Task: estimate the r2SCAN+rVV10 result for the reaction MoO2Cl2 → MoO2Cl* + Cl* (dissociative adsorption) on clean (110) surface of Nb (1.23 nm² supercell) (remark: this method missed its lab check on barriers; a lower path may exist; no saddle was found).
Answer: activation energy relative to the initial point of the path 0.00 eV

Task: estimate the rev-vdW-DF2 result for SiCl$_{2}$SiCl$_{3}$* dissociation to SiCl$_{3}$* + SiCl$_{2}$* on Mo$_{3}$Si(110)-Si (remark: this method missed its lab check).
Answer: activation barrier relative to the adsorbed reactant 0.37 eV

Q: What does LAK on r2SCAN geometries give for an O atom (bonded to 2 In and 1 Ga; to 3 In and 1 Ga without the defect; 3.64 Å from the defect) at an O vacancy (charge 0; the missing O was bonded to 3 In; nearest metals In at 1.3 Å, In at 1.9 Å, In at 2.6 Å, In at 3.6 Å and Zn at 3.8 Å) in amorphous mixed oxide of indium, gallium and zinc in the atomic proportions 3:1:2 (remark: such values missed their lab check; a learned potential made the glass)?
A: The ¹⁷O quadrupole coupling constant (C_Q) is 3.27 MHz.

Task: estimate the HSE06 on r2SCAN geometries result for an O atom (bonded to 2 In and 1 Ga at 1.81 to 2.12 Å) in amorphous InGaZnO$_{4}$ generated with a cooling rate of 3 K/ps (defect-free, melt-quenched sample 1) (remark: such values missed their lab check; a learned potential made the glass).
Answer: ¹⁷O quadrupole coupling constant (C_Q) 5.16 MHz

Q: What does HSE06 at r2SCAN's lattice give for the nitrogen interstitial in diamond (C) (charge +1, C2 but nearly C2v symmetry, local vibrational mode: the 2nd highest of 3, mostly of atoms other than the defect's N)?
A: The harmonic wavenumber is 1572 cm^-1.

Task: estimate the DFT-r2SCAN result for the fcc Ir(111) / 6.9 S atoms per nm² / fcc Ir(111) junction (listed from the bottom up, close-packed rows parallel, the two leads twinned) (remark: this method missed its lab check; an idealized interface; the parted faces rebuild).
Answer: work of separation W$_{sep}$ at the weakest plane 2.34 J/m^2

Task: estimate the DFT-r2SCAN result for the coincidence interface of Al3Sc(111) with Ta-terminated WC-type TaN(0001) (1:4 coincidence cell, rotation angle 0°, TaN strained by -1.6% and -1.6%) (remark: an idealized interface).
Answer: minimum interfacial Al-N distance 3.78 Å, minimum interfacial Al-Ta distance 2.82 Å, minimum interfacial Sc-N distance 4.02 Å and minimum interfacial Sc-Ta distance 3.06 Å

Q: What does ωB97X-D3(BJ) give for gaseous Mg(vinyl)2⁻ (doublet, anion of: divinylmagnesium)?
A: The magnesium–carbon distance (centre to ligand) is 2.150 Å and the C–Mg–C interatomic angle is 118 °.

Q: What does HSE06 (partly with r2SCAN force constants) + T-matrix and Boltzmann transport give for carbon incorporated on the oxygen sublattice in m-HfO$_{2}$ (3-fold O site, q = -2, 1e20 cm⁻³ defects, no phonon-carrier scattering, isotropic average) (remark: the same calculation in r2SCAN missed its lab check on dopants that give free carriers; the defect's scattering is probably a little low; the host's anharmonic force constants fit less well than usual)?
A: The lattice contribution to the thermal conductivity at 200 K is 16.3 W/mK, the lattice contribution to the thermal conductivity at 400 K is 8.36 W/mK and the lattice contribution to the thermal conductivity at 600 K is 5.84 W/mK.

Q: What does transition-state theory on optB88-vdW//r2SCAN+rVV10 give for the reaction MoCl5 → MoCl4* + Cl* at a full inhibitor layer of acetic acid (bound by AcOH + OH* → C2H3O2* + H2O; 3.9 per nm²), less one molecule per cell, on amorphous Ta2O5 with 4.7 OH per nm² (1.27 nm² cell, gas at 10 Pa) (remark: not checked against measurements; in the adsorbed product the ligand only bridges to the surface; one patch of a glass that a learned potential made; the product can fall back, so it assumes a further step that takes 1 s; the slab has a lower form; with estimated vibrations)?
A: The log10(net TOF / s⁻¹) at 250 °C, without competing reactions is -7.1, the log10(net TOF / s⁻¹) at 400 °C, without competing reactions is -5.9 and the log10(net TOF / s⁻¹) at 550 °C, without competing reactions is -7.0.

Task: estimate the r2SCAN + SOC + Boltzmann transport with a constant relaxation time result for Ag$_{2}$LaSi$_{2}$ (I4/mmm) (relaxed using the r2SCAN functional) (remark: the same calculation in r2SCAN missed its lab check on Hall coefficients for a constant mean free path).
Answer: ordinary R$_{H}$ (B ∥ a, B → 0, 295 K) 2.15 ×10⁻¹⁰ m³/C, normal Hall coefficient at 295 K in a weak magnetic field parallel to c (negative for n-type conduction) -0.023 ×10⁻¹⁰ m³/C and ordinary ⟨R$_{H}$⟩ (295 K, B → 0, orientation average) 1.43 ×10⁻¹⁰ m³/C

Q: What does r2SCAN-D4//ωB97X-D3(BJ) give for the gas-phase dissociative electron attachment e⁻ + MoMe6 → MoMe5⁻ + CH3 (remark: not checked against measurements)?
A: The E$_{th}$ (thermochemical, 0 K) is -0.16 eV.

Q: What does r2SCAN+rVV10 give for rutile-type TiO$_{2}$ with 1 Al on the Ti sublattice and 1 F on the O sublattice per 8-formula-unit cell (most stable candidate in the search, (101) layer of P1 symmetry locked in plane to the SnO$_{2}$ lattice) (remark: not checked against measurements; for one orientation of the dopants)?
A: The energy cost of straining the stress-free cell is 128.8 meV per formula unit, the mean in-plane stress (positive for tension) is 11.9 GPa, the in-plane lattice-mismatch strain via basal parameter a (negative if compressive) is 3.86 % and the in-plane epitaxial strain applied through c (positive for tension) is 8.76 %.

Task: estimate the DFT-r2SCAN result for an O atom (bonded to 3 In and 1 Zn; 3.12 Å from the defect) at an O vacancy holding one H (charge -1; as H on metal; the missing O was bonded to 3 In; nearest metals In at 1.8 Å, In at 1.9 Å, In at 2.1 Å, Ga at 3.5 Å and In at 3.7 Å) in amorphous In-Ga-Zn oxide (In:Ga:Zn = 3:1:1) (remark: such values missed their lab check; a learned potential made the glass; it may ionize in a larger cell; metals trap two of the electrons, and in HSE06 such forms are almost never as stable as charge +1).
Answer: ¹⁷O quadrupole coupling constant (C_Q) -1.11 MHz and electric field gradient asymmetry parameter 0.61

Task: estimate the r2SCAN + Boltzmann transport with a constant mean free path result for Al$_{2}$BaGe$_{2}$ (I4/mmm) (relaxed using the r2SCAN functional) (remark: this method missed its lab check).
Answer: single-band carrier concentration at 295 K from the absolute value of the mean R$_{H}$ 0.508 ×10²² cm⁻³ and Hall mobility at 295 K normalized to a 1 nm mean free path 2.27 cm² V⁻¹ s⁻¹

Task: estimate the r2SCAN on r2SCAN+rVV10 geometries result for a surface Ta atom (bonded to 5 N, and to S of the adsorbate; 0.6 Å below the adsorbate-free surface's top heavy atom) beside intact adsorbed EtSH on clean (100) facet of the cubic polymorph of TaN (distorted structure) (areal coverage of 0.65 per square nanometer) (remark: the thin slab distorts; the surface is metastable, as it has a lower form).
Answer: ground-state q$_{Bader}$(Ta) 1.83 e and atoms-in-molecules (AIM) charge on Ta with the core vacancy present and its charge counted 1.33 e

Q: What does DFT-r2SCAN give for Ru at a Σ = 13 (431)[-111] symmetric tilt GB in body-centred cubic Mo (on a Mo site at a distance of 1.7 Å from the grain boundary plane, 1 solute atom per 1.01 nm² of boundary) (remark: this method missed its lab check)?
A: The segregation energy relative to a substitutional site in bulk Mo (negative = favorable segregation) is -0.51 eV.

Q: What does transition-state theory on CCSD(T)//PBE0-D3(BJ) give for the gas-phase reaction Se(OtBu)2 → Se(OH)(OtBu) + Me2C=CH2 (remark: not checked against measurements)?
A: The log10 k∞ (s⁻¹) at 200 °C is -10.8, the log10 k∞ (s⁻¹) at 300 °C is -6.4 and the log10 k∞ (s⁻¹) at 400 °C is -3.3.

Q: What does r2SCAN-D4//ωB97X-D3(BJ) give for the gas-phase dissociation NHMe → CH3 + NH (parent molecule: methylaminyl radical) (remark: not checked against measurements)?
A: The dissociation energy at 0 K is 3.22 eV.

Q: What does DFT-HSE06 give for oxygen interstitial in an molybdenum(110)/amorphous Al$_{2}$O$_{3}$/molybdenum(110) stack (3.8 Å from the electrode surface plane at interface 1, inside amorphous Al$_{2}$O$_{3}$, 8.9×10¹³ cm⁻²) (remark: one site in one model; includes another atom's leaving its site; includes a wider rearrangement of the stack; only one void was searched; not checked against measurements)?
A: The E^f at E$_{F}$ of the metal electrode, vs. O$_{2}$ molecules is -2.45 eV.

Q: What does HSE06 on r2SCAN+rVV10 geometries give for Ga-doped layered hexagonal Al$_{0.67}$Sc$_{0.33}$N (8.33% of cation sites, layers held flat) (epitaxial constraint: wurtzite-phase (0001), biaxial strain -3%, single quasirandom configuration, Al$_{28}$Sc$_{16}$Ga$_{4}$N$_{48}$) (remark: not checked against measurements)?
A: The energy difference from the wurtzite film, E − E$_{film}$(wurtzite) is 475.9 meV per formula unit.

Q: What does scalar-relativistic CCSD(T) give for the neon–calcium neutral-atom pair in isolation (lowest electronic state found, unrestricted calculation) (remark: unlike r2SCAN's)?
A: The number of spin-up minus spin-down electrons with the atoms 0.8 Å apart is 0.00.

Q: What does RPBE//rev-vdW-DF2 give for NH$_{3}$ adsorbed on the (10-12) facet of TaSi$_{2}$ with Si as the terminating layer (remark: the same calculation in rev-vdW-DF2 missed its lab check on binding energies)?
A: The G$_{ads}$ (harmonic), 10 Pa, 200 °C is 0.75 eV, the G$_{ads}$ (harmonic), 10 Pa, 300 °C is 0.98 eV and the G$_{ads}$ (harmonic), 10 Pa, 400 °C is 1.21 eV.

Q: What does PBEsol on r2SCAN geometries give for sodium diffusion by exchange with a vacancy in Cu (Fm-3m) (occupying the Cu lattice site, associated with a missing Cu atom) (remark: the same calculation in r2SCAN missed its lab check on differences between solutes)?
A: The activation energy of diffusion with equilibrium vacancies is 1.72 eV and the Q at fixed vacancy concentration is 0.47 eV.

Q: What does ωB97X-D3(BJ) give for the vapor-phase conversion of SnCl$_{2}$ and Si$_{2}$H$_{6}$ into SnHCl and SiH$_{3}$SiH$_{2}$Cl by exchange of ligands?
A: The length of the first reactant's tin–chlorine bond undergoing reaction is 2.35 Å, the Mayer bond order (MBO) of the reactive Sn–Cl bond in the first reactant is 1.01, the Hirshfeld charge q_Sn in reactant 1 is 0.49 e, the Si–H bond length (reacting bond, second reactant) is 1.49 Å, the Mayer bond order in reactant 2 of the Si–H bond involved in the reaction is 0.95 and the second reactant's Hirshfeld charge on the reaction-site silicon atom is 0.2 e.

Task: estimate the HSE06 ΔSCF on r2SCAN geometries result for interstitial H in Cu2O (Pn-3m) (charge +1, atom: O with 1 H at 0.99 Å and 3 Cu at 1.89 to 1.90 Å, 1.0 Å from the defect) (remark: such values missed their lab check; r2SCAN's shift here is over 100% off that measured for like bonds).
Answer: E$_{B}$(O 1s) − E$_{B}$(O 1s, perfect crystal) 2.08 eV

Q: What does HSE06 on r2SCAN geometries give for a Zn atom (bonded to 5 O at 1.98 to 2.27 Å) in amorphous mixed oxide of indium, gallium and zinc in the atomic proportions 2:2:1 (defect-free, melt-quenched sample 4) (remark: such values missed their lab check; a learned potential made the glass)?
A: The ⁶⁷Zn quadrupole coupling constant (C_Q) is -17.4 MHz.

Q: What does LAK on r2SCAN geometries give for an H atom (of a hydroxyl; nearest O at 0.982 and 1.73 Å; its O has Ga at 2.04 Å (which has 5 O), In at 2.09 Å (6 O)) at interstitial H (charge +1; as a hydroxyl; nearest metals In at 2.7 Å, Ga at 2.7 Å, In at 2.7 Å, Ga at 2.8 Å and In at 2.9 Å) in non-crystalline In-Ga oxide of metal composition In:Ga = 1:1 (remark: such values missed their lab check, which had only other elements; a learned potential made the glass; includes a lasting rearrangement of the glass)?
A: The nuclear quadrupole coupling constant C_Q of ²H is 0.233 MHz and the electric field gradient asymmetry parameter is 0.06.

Task: estimate the r2SCAN-D4//PBE0-D3(BJ) result for the gas-phase reaction Mo(CH2CHCH2)4 → Mo(CH2CHCH2)2 + CH2CHCH2CH2CHCH2 (remark: the same calculation in ωB97M-V missed its lab check on main-group barriers; the saddle lies below the separated products; the products need a change of spin).
Answer: one-step enthalpy of activation, 298 K 128.0 kJ/mol

Task: estimate the rev-vdW-DF2 result for H2 adsorbed on Ru(0001) precovered with 1.9 acac per nm² (1.59 nm² cell, acac: acetylacetonate) (remark: an adsorbed state may be short-lived).
Answer: shortest adsorbate-to-substrate H–Ru bond distance 1.74 Å and d(H–H) in the adsorbate 0.92 Å

Task: estimate the r2SCAN+rVV10 result for the reaction Sr-O + H2O → Sr-OH + H-O of one molecule with one Sr-O bond in SrTiO$_{3}$ glass (at one 2.76 Å bond picked for a low transition state, with the attacked Sr bonded to 7 O, and the leaving O to 2 Ti and 2 Sr at angles of 93°, 95° and 135° to the bond, at the transition state) (remark: a learned potential made the glass; other bonds change too; the attacked bond doesn't fully break).
Answer: partial charge of the attacked strontium from Bader analysis 1.65 e, Bader charge on the leaving O atom -1.37 e, Bader charge on the O atom of the molecule -1.35 e and net atomic charge of the transferred H from Bader analysis 0.60 e

Q: What does r2SCAN+rVV10 give for the etch step (*O)2Si(OH)2 + HF(g) → (*O)SiF(OH)2 + *OH (HF breaking the Si-O back bond, with a neighbouring group of the surface as the proton's relay) on α-quartz SiO2(0001) with 9.7 geminal silanols per nm² (1.44 nm² cell)?
A: The product-state length of the new Si-F bond is 1.59 Å, the length of the new O-H bond in the product (shorter of two) is 0.96 Å and the length of the new O-H bond in the product (longer of two) is 0.96 Å.